Calculated properties

2H-niobium(IV) selenide, ruthenium-on-niobium substitution, substituted fraction x = 1/8
functional: rVV10
energy of substitution: 0.78 eV